formula & symmetry & case & functional & result \\
\hline
Ag4Ir5 & I4/mmm & - & DFT (r2SCAN) & mean density of states in a window of roughly ±0.2 eV centred on EF 0.679 states/eV per atom \\
TaWCo4 & P-3m1 & - & PBEsol+SOC & mean density of states in a window of roughly ±0.4 eV centred on EF 1.481 states/eV per atom \\
Zr3TiO8 & I-42m & +1.6% (001) biaxial strain & rigid-ion Morse (force field) & V/N 11 Å^3/atom \\
CaGe3Te4 & Pm & - & r²SCAN-L & calculated min. direct gap 0.658 eV \\
NaLiRu2S6 & C2 & - & MACE-MPA-0 (machine-learned potential) & lowest zone-center optical phonon frequency (negative if imaginary) -49.67 cm⁻¹ \\
Pb4GeS4Se & R3m & - & hybrid DFT (HSE06) & calculated band gap 0.8 eV \\
Al5P2As2Sb & C2 & - & MACE-MPA-0 (machine-learned potential) & θD from elastic constants 390.6 K \\
Ta3Ru3Pd2 & Pmmm & -2.25% biaxial (100) strain at constant perpendicular cell length & MS-PBEl & mean density of states in a window of roughly ±0.2 eV centred on EF 0.676 states/eV per atom \\
MgZn3SeTe3 & Amm2 & - & DFT (r2SCAN) & volumetric mass density 5.006 g/cm³; average nearest-neighbor distance 2.599 Å; lattice constant a 4.300 Å; lattice constant b 8.623 Å; c-axis length 12.21 Å; average of the 4 shortest interatomic distances from the Mg site 2.706 Å \\
coronene (C24H12) & - & - & rVV10 & lowest zone-center optical phonon frequency (negative if imaginary) 38.81 cm⁻¹ \\
IrSnTe4 & C2 & - & PET-MAD-S 1.6 (machine-learned potential) & V/N 28 Å^3/atom \\
Sn3Si3N8 & C2 & - & DFT (LDA) & conduction-band effective mass 0.29 m_0 \\